Task: estimate the r2SCAN-D4//ωB97X-D3(BJ) result for the gas-phase conversion of Hf(CH3O)2(OH)2 to Hf(CH3O)(OH)3 via protonolysis by H2O with release of CH3OH (remark: the same calculation in ωB97M-V missed its lab check on activation energies; the saddle lies below the separated products).
Answer: enthalpy barrier at 298 K with respect to the free reactants on the singlet potential energy surface -27.4 kJ/mol

Task: estimate the r2SCAN-D4//ωB97X-D3(BJ) result for the gas-phase ligand exchange WH2Cp2 + AlI3 → WHCp2I + AlHI2 (remark: not checked against measurements; the saddle lies below the separated products).
Answer: enthalpy barrier at 298 K with respect to the free reactants on the singlet potential energy surface 33.6 kJ/mol

Task: estimate the PBE0-D3(BJ)//ωB97X-D3(BJ) result for the gas-phase oxidative addition Ru(C2H5)Cp(CO) + HBr → RuH(C2H5)CpBr(CO) (remark: the same calculation in ωB97M-V missed its lab check on activation energies).
Answer: enthalpy barrier at 298 K with respect to the free reactants on the singlet potential energy surface 23.9 kJ/mol

Q: What does r2SCAN-D4//ωB97X-D3(BJ) give for the gas-phase silylation Hf(N(CH3)2)3Cp + SiH4 → Hf(N(CH3)2)2(SiH3)Cp + HN(CH3)2 (remark: not checked against measurements)?
A: The enthalpy barrier at 298 K with respect to the free reactants on the singlet potential energy surface is 111.6 kJ/mol.